First-principles data

Task: estimate the r²SCAN result for Fe$_{3}$CoGa (No. 8).
Answer: elastic constant (C44) 80.9 GPa, elastic constant (C55) 62.9 GPa, elastic constant (C66) 77.1 GPa, elastic constant (C15) -20.8 GPa, elastic constant (C25) 42.1 GPa and elastic constant (C35) -19.6 GPa